Computed values

Ba1 Pt1 Si1 (No. 198) was studied in r²SCAN, where its cell volume per atom equals 24.8 A^3/atom.
Within Boltzmann equation in r2SCAN+rVV10, Cd1 Hg2 I2 Te2 (No. 24) (temperature: 300) is found to have an isotropic average of the lattice thermal conductivity tensor at room temperature (Boltzmann transport, r2SCAN meta-GGA) of 0.22 W/m-K.
La2Ir3Al9 (Cmcm) was studied in r²SCAN, where its crystallographic density Dx equals 7.48 g/cm3, its energy above the lowest-energy combination of other phases equals -81 meV atom⁻¹, its energy of cohesion equals 5.29 eV/atom and its total DOS at the Fermi energy equals 0.36 per eV per atom.
Within r2SCAN+rVV10, HgTeO3 (P21) is found to have a ΔEf of -0.83 eV/atom. In experiments on HgTeO3 (phase not stated), the formation enthalpy is -441.62 kJ/mol.
Cs1 Se3 Y1 Zn1 (No. 63) (element: Cs) was studied in PBEsol, harmonic, where its PBEsol frequency of the lowest zone-center optical mode (imaginary given as negative) equals 33 cm^-1, its highest zone-centre vibrational frequency in PBEsol neglecting LO–TO splitting equals 236 cm^-1, its PBEsol frequency of the softest cell-doubling mode (negative values denote imaginary modes) equals 15 cm^-1, its most negative imaginary-mode wavenumber calculated with the PBEsol functional (0 if none) equals 0 cm^-1, its PBEsol highest phonon frequency ω_max equals 242 cm^-1 and its PBEsol mean phonon frequency ⟨ω⟩ equals 122 cm^-1.
Within r2SCAN+rVV10, Cl6 Pb2 Ra1 (No. 71) is found to have a static dielectric constant of 25.5.
Within HSE06, Cs2 F6 In1 Rb1 (No. 225) is found to have a calculated minimum direct band gap of 7.91 eV.
Within r2SCAN+rVV10, Ba1 Ge1 Zn1 (No. 194) is found to have a magnetic moment per atom of 0.00 μB per atom.